Calculated properties

compound  system  functional  remark  Eth (thermochemical, 0 K) [eV]
the gas-phase ion-pair formation e⁻ + nHexNH2 → CH3CH2CH2CH2CH2⁻ + CH2NH2⁺ + e⁻  parent molecule: hexylamine  PBE0-D3(BJ)//ωB97X-D3(BJ)  not checked against measurements  9.87
gas-phase ion-pair formation e⁻ + nOctSH → CH3CH2CH2CH2CH2CH2CH2CH2S⁺ (rearranged) + H⁻ + e⁻  parent molecule: 1-octanethiol  ωB97M-V//ωB97X-D3(BJ)  not checked against measurements  9.44
the gas-phase dissociative ionization e⁻ + AlH(OH)2 → Al(OH)2⁺ + H + 2 e⁻  -  PBE0-D3(BJ)//ωB97X-D3(BJ)  not checked against measurements; a structure keeps a stray imaginary mode  10.83
gas-phase dissociative ionization e⁻ + GeMe3(tBu) → GeMe3 + tBu⁺ + 2 e⁻  -  PBE0-D3(BJ)//ωB97X-D3(BJ)  not checked against measurements  9.64
neutral loss of OH on electron ionization of gaseous SO(OH)₂ (products: SO(OH)⁺ + OH + 2 e⁻)  parent molecule: sulfurous acid  r²SCAN-D4//ωB97X-D3(BJ)  not checked against measurements  11.89
gas-phase ion-pair formation e⁻ + Ta(OEt)4 → Ta(OEt)3⁺ + OEt⁻ + e⁻  -  r²SCAN-D4//ωB97X-D3(BJ)  not checked against measurements  7.73
the gas-phase dissociative electron attachment e⁻ + SiCl3(NSi2H6) → SiCl2(NSi2H6) + Cl⁻  -  ωB97M-V//ωB97X-D3(BJ)  not checked against measurements  1.28
gas-phase EI fragmentation Al(OAc)₃ + e⁻ → [OAc]⁺ (rearrangement ion) + Al(OAc)₂ + 2e⁻  -  PBE0-D3(BJ)//ωB97X-D3(BJ)  not checked against measurements  13.57
dissociative electron capture by gaseous ReO₂Cl₂ to give ReOCl₂⁻ and atomic oxygen  -  B2GP-PLYP-D3(BJ)//ωB97X-D3(BJ)  not checked against measurements  3.95
gas-phase dissociative ionization e⁻ + Cu(acac)(NCMe) → Cu(acac)⁺ + MeCN + 2 e⁻  NCMe: acetonitrile, acac: acetylacetonato  ωB97M-V//ωB97X-D3(BJ)  not checked against measurements; the double hybrid and the other functionals disagree  8.83
electron ionization of gaseous TaF₅(OH₂) with neutral loss of TaF₅ to leave H₂O⁺ and 2 free electrons  -  B2GP-PLYP-D3(BJ)//ωB97X-D3(BJ)  not checked against measurements  13.40
gas-phase dissociative ionization e⁻ + MoO2(NEtMe) → MoO2 + NEtMe⁺ (rearranged) + 2 e⁻  -  B2GP-PLYP-D3(BJ)//ωB97X-D3(BJ)  not checked against measurements  9.19
gas-phase dissociative electron attachment e⁻ + SiEt(OMe) → Si(OMe) + C2H5⁻  -  PBE0-D3(BJ)//ωB97X-D3(BJ)  not checked against measurements  3.22
gas-phase EI fragmentation SiH₂(NiPr₂) + e⁻ → [NiPr₂]⁺ (rearrangement ion) + SiH₂ + 2e⁻  -  r²SCAN-D4//ωB97X-D3(BJ)  not checked against measurements  8.28
gas-phase dissociative ionization e⁻ + Htriaz → triaz⁺ + H + 2 e⁻  parent molecule: 1,3-diisopropyltriazene, triaz: the neutral radical of the 1,3-diisopropyltriazenido ligand  PBE0-D3(BJ)//ωB97X-D3(BJ)  -  10.20
the gas-phase dissociative ionization e⁻ + Et2O → CH3CH2OCH2CH2 + H⁺ + 2 e⁻  parent molecule: diethyl ether  CCSD(T)//ωB97X-D3(BJ)  -  17.93
neutral loss of OH on electron ionization of gaseous IrO(OH)₂ (products: IrO(OH)⁺ + OH + 2 e⁻)  -  B2GP-PLYP-D3(BJ)//ωB97X-D3(BJ)  not checked against measurements  12.51
the gas-phase dissociative electron attachment e⁻ + SiCl3I → SiCl3 + I⁻  -  B2GP-PLYP-D3(BJ)//ωB97X-D3(BJ)  not checked against measurements  0.16
the gas-phase dissociative ionization e⁻ + Rh(SiH3)(CO) → Rh(SiH3)⁺ (rearranged) + CO + 2 e⁻  -  r²SCAN-D4//ωB97X-D3(BJ)  not checked against measurements  9.85
gas-phase dissociative electron attachment e⁻ + Rh(hfac) → Rh + hfac⁻  hfac: hexafluoroacetylacetonato  PBE0-D3(BJ)//ωB97X-D3(BJ)  not checked against measurements; a ground state's spin is unsure; an atom's spin-orbit lowering may be too small  -0.34
gas-phase dissociative electron attachment e⁻ + MoOCl(OMe) → MoOCl⁻ + OCH3  -  ωB97M-V//ωB97X-D3(BJ)  not checked against measurements; a ground state's spin is unsure  2.53
the gas-phase dissociative electron attachment e⁻ + Si(NH2) → Si + NH2⁻  -  ωB97M-V//ωB97X-D3(BJ)  not checked against measurements  3.76
the gas-phase ion-pair formation e⁻ + SnCl2(OiPr) → SnCl(OiPr)⁺ + Cl⁻ + e⁻  -  ωB97M-V//ωB97X-D3(BJ)  not checked against measurements  7.30
gas-phase dissociative electron attachment e⁻ + MoF5(SMe) → MoF5 + SMe⁻  -  PBE0-D3(BJ)//ωB97X-D3(BJ)  not checked against measurements  -0.37